DFT results

[ωB97X-D3(BJ)] gaseous GaMe2(NSi2H6)⁻, doublet, anion of: (disilylamido)dimethylgallium: centre-to-ligand Ga–C distance = 2.027 Å, d(Ga–N) = 1.998 Å, angle C-Ga-C = 112 degrees, C–Ga–N angle = 106 degrees
[B3LYP-D4/C-PCM] first intermediate in the aqueous cleavage of the Zr-O bond of Zr(OH)3-OZr(OH)3 (a cluster model of ZrO2) by H2O2 (keeping its O-O bond), 3 further explicit waters, etchant at 1 mol/L, a path on which the metal first binds the new group; at this point: with the bond whole and a new group other than water on the metal: Zr–O distance to the leaving group = 1.925 Å
[B2GP-PLYP-D3(BJ)//ωB97X-D3(BJ)] the gas-phase dissociative ionization e⁻ + WF5(SH) → WF4(SH) + F⁺ + 2 e⁻ (remark: not checked against measurements): 0 K thermochemical threshold energy = 21.59 eV
[HSE06 (partly with r2SCAN force constants) + T-matrix and Boltzmann transport] B4 ZnO, Al-on-Zn substitution (Al_Zn), charge state +1, free-carrier scattering neglected, defect concentration 1 × 10²⁰ cm⁻³ (remark: the same calculation in r2SCAN missed its lab check on dopants that give free carriers; the defect's scattering is probably a little low): average phonon-defect relaxation rate 1/τ at 1.5 THz, force-constant change only = 0.69 ns⁻¹, average phonon-defect relaxation rate 1/τ at 2 THz, force-constant change only = 1.9 ns⁻¹, average phonon-defect relaxation rate 1/τ at 3 THz, force-constant change only = 11 ns⁻¹, average phonon-defect relaxation rate 1/τ at 4 THz, force-constant change only = 26 ns⁻¹
[PBEsol ΔSCF on r2SCAN+rVV10 geometries] bare monoclinic ZrO2(-111), surface Zr atom (bonded to 8 O; 4.6 Å below the adsorbate-free surface's top heavy atom; one of 2 alike) beside reacted F2 (split into 2 × F (on Zr)), coverage 0.75 per nm² (remark: its lab check passed, but had no case like this; its calibration, in a metal, may not carry over; other products may be lower; less sure for a transition metal in a compound): EB(Zr 3d5/2) (adsorbate-free surface E_vac = 0, calibrated to one experimental line) = 186.31 eV
[r2SCAN+rVV10] AlN(10-10) facet whose top Al atoms each carry one NH2 and whose top N atoms each carry one H, etch step *Al + *NH2 + HBr(g) → *Al-Br + NH3(g) (HBr turning NH2 into NH3), lateral cell size: 0.93 nm²: change in perpendicular dipole moment per cell from the starting surface to the end of the step (positive towards the vacuum, any evolved gas removed) = -0.27 e Å
[GGA-PBEsol] wz-AlN:Ca,Ti with 8.33% Ca and 8.33% Ti as percentages of all cation sites, unstressed, disorder represented by a single Al40Ca4Ti4N48 quasirandom cell (remark: the same calculation in r2SCAN+rVV10 missed its lab check): ε∞ (E ⊥ c) = 5.14, out-of-plane optical dielectric constant (parallel to c) = 5.48
[rev-vdW-DF2] single Mo atom on free-standing ML 1H-NbS2 with one empty S column (remark: not checked against measurements): permeation barrier across the sheet, referenced to the landing site = 2.01 eV